Relaxed structures from a DFT study of Cd on Ga's site next to Cd on Ga's site in GaN (P63mc)

They can include metastable forms and reference structures, such as a clean host or a free molecule. Learned potentials proposed many of the starting structures, and made any amorphous part.

A periodic cell (Cd2Ga148N150, charge +1, net moment 3 μB), relaxed in DD-r2SCAN (18.4% exact exchange):
300
Lattice="15.8551 0 0 -7.9275 13.7309 0 0 0 15.4707" pbc="T T T"
Ga 6.341 1.828 0.002
Ga 9.512 1.828 0.001
Ga -1.582 4.574 0.001
Ga 1.586 4.575 0
Ga 4.754 4.571 0.003
Ga 7.927 4.567 0.007
Ga 11.102 4.566 0.006
Ga -3.161 7.317 0.007
Ga 0.003 7.321 0.002
Ga 3.168 7.321 0.002
Ga 6.335 7.312 0.016
Ga 9.519 7.312 0.021
Ga -4.747 10.069 0.016
Ga -1.578 10.071 0.004
Ga 1.583 10.071 0
Ga 4.745 10.072 0.008
Ga -6.34 12.822 0.005
Ga -3.167 12.818 0.001
Ga 0 12.816 0.001
Ga 6.335 12.821 0.002
N 0 1.833 1.937
N 3.171 1.832 1.942
N 6.341 1.83 1.945
N 9.51 1.831 1.945
N 12.68 1.833 1.939
N -1.584 4.577 1.944
N 1.586 4.577 1.943
N 4.755 4.575 1.946
N 7.926 4.571 1.948
N 11.098 4.572 1.947
N -3.165 7.32 1.946
N 0.001 7.323 1.945
N 3.169 7.322 1.943
N -1.582 10.072 1.945
N 1.581 10.072 1.942
N 4.745 10.074 1.946
N 7.924 10.07 1.949
N -6.341 12.821 1.943
N -3.168 12.818 1.944
N -0.003 12.817 1.944
N 3.164 12.819 1.939
N 6.333 12.822 1.94
N 6.336 7.317 1.952
N 9.514 7.32 1.965
N -4.755 10.069 1.961
Ga 1.584 0.922 2.573
Ga 4.755 0.917 2.576
Ga 7.926 0.915 2.577
Ga 11.096 0.917 2.574
Ga 14.267 0.924 2.568
Ga 0.001 3.662 2.575
Ga 3.169 3.661 2.576
Ga 6.339 3.659 2.578
Ga 9.513 3.659 2.579
Ga 12.687 3.66 2.575
Ga -1.58 6.405 2.579
Ga 1.584 6.406 2.577
Ga 4.749 6.404 2.578
Ga 7.921 6.4 2.57
Ga 11.109 6.401 2.571
Ga -3.161 9.149 2.57
Ga 0.001 9.153 2.576
Ga 3.162 9.153 2.573
Ga 6.33 9.153 2.563
Ga 9.508 9.157 2.58
Ga -4.755 11.908 2.566
Ga -1.585 11.902 2.578
Ga 1.582 11.902 2.575
Ga 4.747 11.906 2.569
Ga 7.922 11.911 2.56
N 1.585 0.925 4.516
N 4.755 0.918 4.521
N 7.924 0.917 4.522
N 11.094 0.921 4.518
N 14.264 0.933 4.508
N 0.001 3.665 4.519
N 3.17 3.663 4.521
N 6.339 3.662 4.524
N 9.511 3.665 4.525
N 12.686 3.666 4.518
N -1.581 6.406 4.524
N 1.585 6.407 4.521
N 4.749 6.405 4.523
N 7.919 6.402 4.514
N 11.112 6.403 4.513
N -3.159 9.146 4.511
N 6.315 9.15 4.503
N -0.001 9.152 4.519
N 3.155 9.151 4.514
N -4.755 11.91 4.509
N -1.589 11.901 4.524
N 1.579 11.903 4.52
N 4.743 11.909 4.509
N 7.918 11.928 4.498
N 9.501 9.162 4.55
Ga -0.003 1.836 5.15
Ga 12.679 1.837 5.148
Ga 11.102 4.572 5.15
Ga 6.335 7.321 5.133
Ga 9.517 7.303 5.103
Ga -4.735 10.078 5.107
Ga 1.577 10.073 5.15
Ga 4.73 10.08 5.13
Ga 7.879 10.102 5.117
Ga -6.343 12.826 5.133
Ga 6.322 12.837 5.13
Ga 3.17 1.834 5.151
Ga 6.34 1.831 5.152
Ga 9.51 1.832 5.153
Ga -1.583 4.576 5.153
Ga 1.585 4.578 5.152
Ga 4.753 4.576 5.153
Ga 7.925 4.573 5.151
Ga -3.163 7.32 5.152
Ga 0.002 7.323 5.154
Ga 3.165 7.325 5.151
Ga -1.58 10.07 5.151
Ga -3.17 12.82 5.15
Ga -0.003 12.818 5.154
Ga 3.161 12.823 5.151
N 9.533 7.119 7.038
N -4.572 10.152 7.038
N 7.716 10.201 7.027
N -0.003 1.837 7.096
N 3.173 1.837 7.097
N 6.341 1.833 7.098
N 9.505 1.835 7.099
N 12.668 1.845 7.091
N -1.582 4.577 7.099
N 1.588 4.579 7.098
N 4.756 4.579 7.1
N 7.923 4.567 7.102
N 11.108 4.554 7.096
N -3.16 7.32 7.104
N 0.006 7.323 7.1
N 3.168 7.326 7.1
N 6.338 7.322 7.086
N -1.555 10.074 7.097
N 1.572 10.078 7.095
N 4.683 10.091 7.074
N -6.336 12.827 7.075
N -3.162 12.828 7.1
N -0.006 12.822 7.1
N 3.151 12.829 7.096
N 6.284 12.877 7.064
Ga 6.256 9.17 7.648
Ga 1.583 0.929 7.728
Ga 4.755 0.929 7.736
Ga 7.925 0.917 7.734
Ga 11.092 0.924 7.73
Ga 14.251 0.948 7.73
Ga 0.004 3.665 7.732
Ga 3.168 3.665 7.731
Ga 6.33 3.656 7.737
Ga 9.516 3.657 7.736
Ga 12.695 3.657 7.736
Ga -1.569 6.401 7.737
Ga 1.587 6.405 7.733
Ga 4.746 6.407 7.726
Ga -3.108 9.141 7.748
Ga 0.012 9.15 7.735
Ga 3.138 9.157 7.727
Cd 9.445 9.205 7.706
Ga -4.756 11.945 7.747
Ga -1.581 11.902 7.736
Ga 1.577 11.906 7.731
Ga 4.737 11.919 7.716
Ga 7.874 11.996 7.68
Ga 7.89 6.384 7.752
Ga 11.149 6.364 7.752
N 6.123 9.035 9.593
N 7.908 12.114 9.579
N 1.6 0.948 9.672
N 4.757 0.919 9.679
N 7.925 0.917 9.678
N 11.094 0.922 9.676
N 14.251 0.961 9.673
N 0.006 3.67 9.676
N 3.174 3.669 9.676
N 6.341 3.66 9.681
N 9.515 3.66 9.682
N 12.693 3.663 9.678
N -1.574 6.405 9.681
N 1.59 6.407 9.678
N 4.749 6.398 9.676
N 7.935 6.402 9.692
N 11.135 6.366 9.687
N -3.123 9.145 9.686
N 0.01 9.149 9.679
N 3.146 9.15 9.676
N -4.76 11.897 9.687
N -1.586 11.901 9.681
N 1.581 11.903 9.678
N 4.751 11.911 9.671
N 9.719 9.018 9.827
Ga -0.001 1.841 10.308
Ga 3.179 1.843 10.317
Ga 6.343 1.827 10.318
Ga 9.509 1.827 10.316
Ga 12.674 1.843 10.318
Ga 11.113 4.546 10.327
Ga -1.579 4.575 10.316
Ga 1.587 4.579 10.315
Ga 4.755 4.564 10.32
Ga 7.929 4.555 10.324
Ga -3.152 7.313 10.329
Ga 0.007 7.321 10.317
Ga 3.165 7.321 10.318
Ga 6.338 7.262 10.348
Ga -1.555 10.075 10.325
Ga 1.573 10.079 10.321
Ga 4.687 10.104 10.334
Cd 7.93 10.136 10.321
Ga -3.165 12.824 10.319
Ga -0.001 12.821 10.315
Ga 3.161 12.828 10.311
Ga -6.338 12.854 10.309
Ga 6.32 12.87 10.305
Ga 9.558 7.214 10.381
Ga -4.653 10.087 10.375
N 0.001 1.83 12.253
N 3.173 1.83 12.258
N 6.342 1.829 12.259
N 9.511 1.828 12.258
N 12.682 1.828 12.26
N -1.583 4.574 12.259
N 1.588 4.576 12.257
N 4.757 4.573 12.26
N 7.927 4.571 12.265
N 11.103 4.565 12.267
N -3.166 7.32 12.27
N 0.005 7.323 12.259
N 3.174 7.323 12.259
N 6.344 7.313 12.273
N 9.523 7.289 12.306
N -4.735 10.071 12.301
N -1.576 10.069 12.265
N 1.587 10.071 12.26
N 4.757 10.068 12.264
N -6.344 12.811 12.255
N -3.172 12.815 12.261
N 0 12.816 12.258
N 3.171 12.815 12.254
N 6.344 12.814 12.252
N 7.933 10.039 12.452
Ga 1.585 0.917 12.89
Ga 4.757 0.916 12.895
Ga 7.927 0.914 12.895
Ga 11.097 0.914 12.893
Ga 14.27 0.917 12.89
Ga 0.003 3.66 12.891
Ga 3.169 3.659 12.896
Ga 6.341 3.655 12.899
Ga 9.515 3.654 12.9
Ga 12.692 3.655 12.899
Ga -1.576 6.402 12.897
Ga 1.587 6.405 12.895
Ga 4.749 6.398 12.903
Ga 7.927 6.392 12.924
Ga 11.119 6.386 12.921
Ga -3.149 9.147 12.918
Ga 6.322 9.135 12.94
Ga 9.544 9.125 12.938
Ga 0.007 9.151 12.899
Ga 3.166 9.151 12.9
Ga -4.756 11.908 12.91
Ga -1.583 11.902 12.897
Ga 1.585 11.903 12.894
Ga 4.757 11.905 12.895
Ga 7.925 11.914 12.922
N 1.586 0.916 14.832
N 4.757 0.915 14.837
N 7.926 0.915 14.837
N 11.097 0.915 14.835
N 14.269 0.916 14.832
N 0.002 3.661 14.834
N 3.171 3.66 14.837
N 6.341 3.659 14.839
N 9.513 3.659 14.841
N 12.688 3.66 14.839
N -1.58 6.404 14.838
N 1.587 6.406 14.836
N 4.753 6.402 14.841
N 0.002 9.152 14.839
N 3.167 9.152 14.838
N -4.756 11.9 14.849
N -1.585 11.9 14.838
N 1.584 11.9 14.835
N 4.754 11.9 14.836
N 7.926 6.403 14.859
N 11.106 6.4 14.857
N 6.326 9.142 14.873
N 9.529 9.141 14.876
N -3.163 9.15 14.854
N 7.926 11.907 14.86
Ga 0 1.831 15.466
Ga 3.171 1.83 15.469
Ga 12.683 1.829 15.468
Ga 7.928 10.064 15.469
Ga 3.167 12.817 15.468

A periodic cell (Cd2Ga148N150, net moment 2 μB), relaxed in DD-r2SCAN (18.4% exact exchange):
300
Lattice="15.8551 0 0 -7.9275 13.7309 0 0 0 15.4707" pbc="T T T"
Ga 3.172 1.832 -0.001
Ga 6.343 1.83 0.002
Ga 9.513 1.828 0.001
Ga -1.582 4.575 0.001
Ga 1.585 4.577 -0.001
Ga 4.755 4.575 -0.001
Ga 7.927 4.571 0.003
Ga 11.101 4.568 0.005
Ga -3.162 7.318 0.007
Ga 0.003 7.321 0.001
Ga 6.335 7.316 0.007
Ga 9.518 7.314 0.017
Ga -4.747 10.069 0.017
Ga -1.576 10.071 0.005
Ga 4.75 10.071 -0.001
Ga -6.34 12.824 0.007
Ga -3.167 12.819 0.003
Ga 0.002 12.816 0.001
Ga 6.337 12.82 -0.001
N -0.001 1.834 1.938
N 3.172 1.832 1.943
N 6.341 1.831 1.946
N 9.51 1.831 1.945
N 12.68 1.833 1.939
N -1.585 4.577 1.944
N 1.585 4.577 1.943
N 4.755 4.575 1.943
N 7.926 4.571 1.945
N 11.098 4.572 1.947
N -3.165 7.32 1.947
N 0 7.322 1.944
N 3.168 7.322 1.939
N 6.336 7.316 1.945
N -1.582 10.072 1.947
N 1.581 10.072 1.939
N 4.745 10.074 1.939
N 7.924 10.071 1.942
N -6.339 12.823 1.945
N -3.167 12.819 1.945
N -0.002 12.817 1.945
N 3.164 12.819 1.937
N 6.332 12.823 1.939
N 9.514 7.32 1.962
N -4.754 10.07 1.962
Ga 1.584 0.922 2.575
Ga 4.755 0.918 2.577
Ga 7.926 0.916 2.578
Ga 11.096 0.916 2.574
Ga 14.267 0.921 2.57
Ga 0 3.662 2.577
Ga 3.169 3.662 2.576
Ga 6.339 3.661 2.577
Ga 9.512 3.659 2.579
Ga 12.685 3.66 2.576
Ga -1.581 6.405 2.581
Ga 1.585 6.407 2.577
Ga 4.75 6.406 2.575
Ga 7.921 6.402 2.569
Ga 11.106 6.402 2.572
Ga -3.163 9.15 2.572
Ga 0.002 9.153 2.576
Ga 3.164 9.153 2.57
Ga 6.331 9.154 2.558
Ga 9.506 9.158 2.579
Ga -4.755 11.908 2.569
Ga -1.585 11.902 2.579
Ga 1.584 11.901 2.574
Ga 4.749 11.904 2.568
Ga 7.922 11.909 2.558
N 1.584 0.925 4.517
N 4.755 0.918 4.522
N 7.924 0.917 4.523
N 11.093 0.92 4.519
N 14.264 0.932 4.509
N 0 3.664 4.521
N 3.169 3.662 4.52
N 6.339 3.662 4.522
N 9.511 3.664 4.525
N 12.684 3.665 4.519
N -1.583 6.406 4.525
N 1.583 6.406 4.521
N 4.747 6.404 4.517
N 7.918 6.401 4.509
N 11.11 6.402 4.512
N -3.161 9.146 4.512
N 6.314 9.148 4.494
N -0.003 9.152 4.519
N 3.154 9.15 4.509
N 9.499 9.161 4.545
N -4.756 11.911 4.509
N -1.589 11.901 4.525
N 1.579 11.902 4.519
N 4.744 11.907 4.507
N 7.918 11.927 4.494
Ga 6.333 7.322 5.137
Ga 9.514 7.305 5.112
Ga -4.74 10.077 5.112
Ga 4.733 10.076 5.135
Ga 7.874 10.1 5.125
Ga -6.346 12.823 5.137
Ga 6.324 12.832 5.135
Ga -0.004 1.834 5.153
Ga 3.168 1.834 5.154
Ga 6.34 1.832 5.153
Ga 9.51 1.832 5.156
Ga 12.679 1.835 5.151
Ga -1.585 4.575 5.156
Ga 1.584 4.577 5.154
Ga 4.752 4.577 5.154
Ga 7.923 4.576 5.153
Ga 11.1 4.574 5.153
Ga -3.167 7.32 5.155
Ga 0.001 7.323 5.156
Ga 3.166 7.325 5.153
Ga -1.582 10.069 5.153
Ga 1.579 10.071 5.151
Ga -3.172 12.819 5.153
Ga -0.003 12.817 5.156
Ga 3.163 12.82 5.153
N 9.53 7.129 7.038
N -4.581 10.151 7.038
N 7.703 10.198 7.022
N -0.004 1.836 7.098
N 3.171 1.835 7.097
N 6.341 1.831 7.099
N 9.505 1.834 7.1
N 12.668 1.843 7.093
N -1.584 4.576 7.101
N 1.585 4.577 7.098
N 4.753 4.574 7.097
N 7.921 4.564 7.101
N 11.107 4.553 7.098
N -3.164 7.319 7.106
N 0.001 7.322 7.101
N 3.165 7.324 7.098
N 6.335 7.313 7.075
N -1.561 10.073 7.098
N 1.567 10.076 7.093
N 4.678 10.089 7.066
N -6.337 12.826 7.075
N -3.163 12.828 7.101
N -0.007 12.821 7.1
N 3.15 12.827 7.096
N 6.285 12.874 7.066
Ga 1.582 0.924 7.734
Ga 4.753 0.929 7.738
Ga 7.925 0.917 7.735
Ga 11.092 0.92 7.733
Ga 14.252 0.941 7.735
Ga 0.003 3.663 7.735
Ga 3.167 3.663 7.735
Ga 6.328 3.658 7.738
Ga 9.513 3.658 7.738
Ga 12.692 3.655 7.738
Ga -1.574 6.401 7.739
Ga 1.586 6.404 7.735
Ga 4.747 6.406 7.734
Ga 7.889 6.39 7.75
Ga 11.135 6.368 7.75
Ga -3.119 9.142 7.75
Ga 0.009 9.15 7.738
Ga 3.14 9.156 7.735
Ga 6.243 9.158 7.699
Cd 9.423 9.206 7.718
Ga -4.761 11.942 7.749
Ga -1.583 11.901 7.738
Ga 1.578 11.903 7.733
Ga 4.74 11.91 7.72
Ga 7.874 11.983 7.699
N 6.149 9.041 9.589
N 7.928 12.123 9.589
N 4.759 0.92 9.68
N 7.925 0.916 9.679
N 11.093 0.919 9.678
N 1.605 0.953 9.676
N 14.249 0.958 9.676
N 0.001 3.667 9.678
N 3.169 3.662 9.677
N 6.339 3.656 9.68
N 9.512 3.659 9.683
N 12.688 3.663 9.68
N -1.581 6.405 9.683
N 1.581 6.403 9.678
N 4.734 6.372 9.676
N 7.927 6.403 9.689
N 11.126 6.371 9.688
N -3.126 9.148 9.688
N 0.001 9.149 9.68
N 3.124 9.15 9.676
N -4.753 11.903 9.689
N -1.585 11.902 9.683
N 1.58 11.903 9.678
N 4.753 11.902 9.67
N 9.738 9.024 9.829
Ga 0 1.835 10.307
Ga 3.177 1.844 10.317
Ga 6.344 1.829 10.317
Ga 9.51 1.827 10.315
Ga 12.674 1.839 10.318
Ga -1.582 4.575 10.316
Ga 1.586 4.576 10.313
Ga 4.748 4.565 10.317
Ga 7.921 4.566 10.32
Ga 11.108 4.55 10.325
Ga -3.16 7.317 10.328
Ga 0.003 7.321 10.316
Ga 3.167 7.321 10.307
Ga 6.31 7.304 10.311
Ga -1.558 10.074 10.325
Ga 1.573 10.073 10.318
Ga 4.718 10.059 10.301
Cd 7.869 10.103 10.309
Ga -3.165 12.826 10.32
Ga 0.002 12.819 10.315
Ga 3.171 12.815 10.308
Ga -6.342 12.853 10.311
Ga 6.331 12.854 10.301
Ga 9.541 7.223 10.382
Ga -4.656 10.095 10.382
N 0.001 1.831 12.255
N 3.176 1.833 12.261
N 6.344 1.829 12.26
N 9.513 1.828 12.259
N 12.682 1.829 12.261
N -1.584 4.575 12.26
N 1.587 4.576 12.258
N 4.757 4.572 12.261
N 7.927 4.572 12.263
N 11.103 4.567 12.267
N -3.168 7.321 12.271
N 0.002 7.323 12.26
N 3.171 7.321 12.255
N 6.342 7.316 12.261
N 9.521 7.293 12.308
N -4.727 10.077 12.308
N -1.575 10.07 12.267
N 1.586 10.071 12.261
N 4.76 10.064 12.253
N -6.336 12.819 12.261
N -3.167 12.818 12.263
N 0.002 12.816 12.259
N 3.173 12.814 12.254
N 6.348 12.814 12.253
N 7.952 10.055 12.463
Ga 1.587 0.918 12.891
Ga 4.758 0.918 12.895
Ga 7.929 0.914 12.894
Ga 11.099 0.912 12.891
Ga 14.272 0.912 12.888
Ga 0.002 3.659 12.89
Ga 3.171 3.661 12.895
Ga 6.34 3.658 12.895
Ga 9.513 3.657 12.897
Ga 12.69 3.655 12.898
Ga -1.578 6.403 12.896
Ga 1.588 6.406 12.89
Ga 4.754 6.404 12.891
Ga 7.918 6.4 12.912
Ga 11.113 6.39 12.919
Ga -3.149 9.149 12.919
Ga 6.339 9.143 12.919
Ga 9.541 9.137 12.935
Ga 0.009 9.152 12.898
Ga 3.174 9.153 12.888
Ga -4.755 11.912 12.912
Ga -1.582 11.902 12.897
Ga 1.589 11.901 12.891
Ga 4.763 11.896 12.882
Ga 7.935 11.908 12.919
N 1.588 0.92 14.835
N 4.758 0.916 14.839
N 7.927 0.915 14.838
N 11.097 0.915 14.835
N 14.269 0.918 14.832
N 0.001 3.662 14.835
N 3.17 3.662 14.838
N 6.341 3.659 14.839
N 9.513 3.659 14.84
N 12.687 3.66 14.84
N -1.581 6.405 14.839
N 1.586 6.406 14.835
N 4.753 6.403 14.835
N 0.003 9.152 14.84
N 3.168 9.152 14.832
N -1.583 11.901 14.84
N 1.585 11.901 14.835
N 4.756 11.9 14.83
N 7.926 6.404 14.853
N 11.107 6.399 14.857
N 6.329 9.144 14.865
N 9.536 9.141 14.879
N -3.16 9.151 14.857
N -4.754 11.903 14.853
N 7.929 11.915 14.865
Ga 0 1.831 15.466
Ga 12.684 1.829 15.467
Ga 3.17 7.322 15.466
Ga 1.587 10.07 15.467
Ga 7.931 10.067 15.457
Ga 3.171 12.815 15.464

A periodic cell (Cd2Ga148N150, charge -1, net moment 1 μB), relaxed in DD-r2SCAN (18.4% exact exchange):
300
Lattice="15.8551 0 0 -7.9275 13.7309 0 0 0 15.4707" pbc="T T T"
Ga 6.368 1.83 -0.001
Ga 9.506 1.832 0.001
Ga 7.929 4.579 -0.001
Ga 11.1 4.576 0.001
Ga -3.176 7.329 0.001
Ga 3.182 7.333 0.001
Ga 6.345 7.321 -0.001
Ga 9.512 7.32 -0.001
Ga -4.743 10.047 -0.001
Ga 4.753 10.055 0.001
N 6.388 1.836 1.942
N 9.509 1.835 1.946
N 12.636 1.835 1.949
N 3.366 1.949 1.852
N -1.613 4.616 1.949
N 4.781 4.616 1.941
N 7.933 4.581 1.944
N 11.094 4.579 1.948
N -3.177 7.324 1.946
N 0 7.329 1.947
N 3.175 7.331 1.948
N 6.345 7.321 1.943
N 9.512 7.316 1.944
N -4.738 10.026 1.942
N 7.906 10.029 1.941
N -1.584 10.068 1.944
N 1.585 10.069 1.944
N 4.751 10.061 1.948
N -6.347 12.587 1.852
N -3.172 12.816 1.935
N 0.002 12.814 1.944
N 3.166 12.812 1.947
N 1.587 4.59 1.953
N 6.332 12.807 1.953
N -0.226 1.961 2.129
Cd 1.64 0.884 2.551
Ga 4.79 0.93 2.561
Ga 7.938 0.913 2.581
Ga 11.073 0.911 2.583
Ga 14.165 0.885 2.638
Ga 3.198 3.686 2.567
Ga 6.344 3.665 2.569
Ga 9.511 3.663 2.578
Ga 12.679 3.664 2.581
Ga -0.026 3.767 2.638
Ga -1.595 6.432 2.583
Ga 1.592 6.42 2.58
Ga 4.763 6.421 2.58
Ga 7.927 6.408 2.576
Ga 11.096 6.408 2.578
Ga -3.164 9.145 2.581
Ga 6.334 9.141 2.58
Ga 0.001 9.158 2.577
Ga 3.167 9.156 2.581
Ga 9.511 9.15 2.569
Ga -4.752 11.863 2.561
Ga -1.59 11.902 2.57
Ga 1.582 11.897 2.577
Ga 4.749 11.889 2.58
Ga 7.92 11.864 2.567
N 4.751 0.921 4.517
N 7.925 0.914 4.526
N 11.085 0.914 4.53
N 3.17 3.671 4.523
N 6.341 3.664 4.519
N 9.51 3.662 4.524
N 12.68 3.663 4.532
N -1.591 6.419 4.53
N 1.585 6.416 4.527
N 4.756 6.414 4.526
N 7.925 6.409 4.523
N 11.096 6.41 4.524
N -3.172 9.157 4.526
N -0.002 9.158 4.523
N 3.166 9.156 4.526
N 6.336 9.151 4.526
N 9.51 9.153 4.519
N -4.764 11.902 4.517
N -1.591 11.903 4.518
N 1.581 11.9 4.523
N 4.749 11.896 4.527
N 7.919 11.896 4.523
N 14.236 0.905 4.572
N -0.008 3.695 4.572
N 1.56 0.93 4.717
Ga -3.181 12.821 5.145
Ga -0.03 1.848 5.189
Ga 3.169 1.843 5.177
Ga 6.336 1.832 5.151
Ga 9.504 1.832 5.161
Ga 12.662 1.835 5.179
Ga -1.601 4.594 5.179
Ga 1.593 4.586 5.173
Ga 4.756 4.58 5.153
Ga 7.924 4.578 5.154
Ga 11.093 4.58 5.157
Ga -3.177 7.33 5.161
Ga -0.002 7.328 5.159
Ga 3.171 7.327 5.158
Ga 6.341 7.323 5.159
Ga 9.51 7.325 5.154
Ga -4.761 10.074 5.151
Ga -1.588 10.074 5.154
Ga 1.582 10.071 5.158
Ga 4.753 10.067 5.158
Ga 7.924 10.068 5.153
Ga -6.353 12.811 5.177
Ga -0.006 12.815 5.154
Ga 3.165 12.814 5.159
Ga 6.338 12.804 5.173
N -0.024 1.844 7.136
N 3.181 1.841 7.125
N 6.343 1.833 7.097
N 9.509 1.833 7.104
N 12.671 1.834 7.118
N -1.595 4.586 7.118
N 1.586 4.582 7.115
N 4.759 4.582 7.098
N 7.927 4.578 7.099
N 11.094 4.58 7.102
N -3.175 7.325 7.104
N -0.002 7.327 7.103
N 3.17 7.326 7.102
N 6.342 7.323 7.102
N 9.511 7.323 7.099
N -4.758 10.067 7.097
N -1.586 10.07 7.099
N 1.583 10.07 7.102
N 4.754 10.068 7.102
N 7.924 10.065 7.098
N -6.346 12.801 7.125
N -3.173 12.816 7.094
N -0.001 12.815 7.099
N 3.167 12.815 7.103
N 6.337 12.812 7.115
Ga 1.578 0.919 7.722
Ga 4.759 0.915 7.734
Ga 7.925 0.916 7.732
Ga 11.09 0.914 7.741
Ga 3.175 3.668 7.741
Ga 6.341 3.663 7.73
Ga 9.51 3.663 7.736
Ga 12.676 3.666 7.744
Ga -1.589 6.416 7.741
Ga 1.584 6.413 7.738
Ga 4.756 6.409 7.734
Ga 7.927 6.408 7.734
Ga 11.095 6.409 7.736
Ga -3.173 9.156 7.732
Ga -0.002 9.156 7.737
Ga 3.169 9.155 7.737
Ga 6.34 9.153 7.734
Ga 9.511 9.154 7.73
Ga -4.755 11.897 7.734
Ga -1.589 11.902 7.73
Ga 1.582 11.9 7.737
Ga 4.751 11.898 7.738
Ga 7.923 11.893 7.741
Ga 14.26 0.916 7.751
Ga -0.006 3.669 7.751
N 1.585 0.916 9.675
N 4.765 0.912 9.673
N 7.93 0.914 9.675
N 11.095 0.913 9.681
N 14.266 0.915 9.692
N -0.001 3.665 9.692
N 3.176 3.669 9.678
N 6.345 3.663 9.673
N 9.513 3.662 9.679
N 12.68 3.664 9.682
N -1.585 6.412 9.681
N 1.585 6.415 9.678
N 4.757 6.41 9.677
N 7.928 6.407 9.678
N 11.098 6.407 9.679
N -3.169 9.152 9.675
N 0 9.154 9.68
N 3.17 9.154 9.679
N 6.34 9.152 9.677
N 9.513 9.151 9.673
N -4.75 11.894 9.673
N -1.582 11.898 9.673
N 1.585 11.899 9.68
N 4.75 11.896 9.678
N 7.923 11.892 9.678
Ga 0.003 1.829 10.329
Ga 3.176 1.832 10.297
Ga 6.346 1.832 10.307
Ga 9.512 1.831 10.314
Ga 12.679 1.832 10.315
Ga -1.59 4.58 10.315
Ga 1.589 4.582 10.309
Ga 4.76 4.579 10.312
Ga 7.928 4.577 10.314
Ga 11.097 4.577 10.319
Ga -3.172 7.323 10.314
Ga 0 7.324 10.318
Ga 3.172 7.324 10.314
Ga 6.342 7.323 10.313
Ga 9.513 7.323 10.314
Ga -4.756 10.065 10.307
Ga -1.585 10.069 10.312
Ga 1.585 10.069 10.315
Ga 4.756 10.068 10.314
Ga 7.928 10.065 10.312
Ga -6.341 12.81 10.297
Ga -3.168 12.813 10.306
Ga 0 12.815 10.312
Ga 3.17 12.814 10.318
Ga 6.339 12.81 10.309
N 3.196 1.838 12.229
N 6.357 1.835 12.245
N 12.674 1.836 12.248
N -1.595 4.583 12.248
N 1.597 4.588 12.24
N -4.753 10.054 12.245
N -6.336 12.79 12.229
N -3.162 12.81 12.242
N 6.338 12.8 12.24
N 0.009 1.825 12.281
N 9.514 1.832 12.254
N 4.767 4.582 12.251
N 7.931 4.577 12.256
N 11.098 4.577 12.261
N -3.172 7.321 12.254
N 0.002 7.323 12.26
N 3.175 7.325 12.255
N 6.345 7.321 12.254
N 9.514 7.32 12.256
N -1.583 10.067 12.254
N 1.587 10.068 12.258
N 4.757 10.065 12.255
N 7.929 10.057 12.251
N 0.003 12.814 12.254
N 3.172 12.814 12.26
Ga 1.627 0.891 12.874
Ga 4.773 0.912 12.874
Ga 7.932 0.915 12.889
Ga 11.098 0.916 12.896
Ga 14.253 0.9 12.887
Ga 0.005 3.684 12.887
Ga 3.174 3.666 12.876
Ga 6.345 3.661 12.891
Ga 9.514 3.66 12.893
Ga 12.687 3.659 12.896
Ga -1.586 6.408 12.896
Ga 1.591 6.408 12.897
Ga 4.759 6.408 12.891
Ga 7.929 6.407 12.891
Ga 11.1 6.407 12.893
Ga -3.168 9.15 12.889
Ga 0.001 9.152 12.894
Ga 3.173 9.153 12.893
Ga 6.343 9.151 12.891
Ga 9.515 9.151 12.891
Ga -4.746 11.887 12.874
Ga -1.582 11.898 12.891
Ga 1.587 11.899 12.894
Ga 4.758 11.895 12.897
Ga 7.925 11.895 12.876
N 1.814 0.783 14.762
N 14.1 0.812 14.785
N 4.832 0.9 14.803
N 7.94 0.911 14.83
N 11.063 0.911 14.836
N 3.179 3.681 14.81
N 6.349 3.664 14.835
N 9.513 3.663 14.838
N 12.684 3.662 14.843
N 0.004 3.86 14.785
N -1.599 6.44 14.836
N 1.605 6.444 14.838
N 4.762 6.413 14.833
N 7.929 6.407 14.834
N 11.097 6.407 14.838
N -3.161 9.145 14.83
N 6.34 9.146 14.833
N 9.514 9.147 14.835
N 0.003 9.157 14.836
N 3.17 9.154 14.835
N -4.706 11.842 14.803
N -1.572 11.892 14.833
N 1.585 11.896 14.836
N 4.735 11.865 14.838
N 7.915 11.884 14.81
Cd 0.056 1.798 15.44
Ga 3.253 1.833 15.428
Ga -6.303 12.743 15.428
Ga 12.656 1.819 15.468
Ga -1.589 4.607 15.468
Ga 1.599 4.607 15.466
Ga 4.759 4.581 15.468
Ga 0.002 7.325 15.467
Ga -1.583 10.067 15.467
Ga 1.587 10.068 15.468
Ga 7.926 10.065 15.468
Ga -3.165 12.812 15.453
Ga 0.003 12.815 15.467
Ga 3.17 12.812 15.467
Ga 6.323 12.788 15.466
